Formula, Symmetry, Case, Theory, Result
cubic Au2CuSn, No. 225, -, PBEsol+D3, theoretical energy band gap 0.00 eV
CoFeBi2O8, Cmmm, at 1.5 GPa, PBEsol, mean atomic volume 11.5 Å³/atom